DFT results

When Ti5MoN6 (I4/mmm) is calculated with DFT (PBEsol), the calculated bandgap energy is 0.00 eV.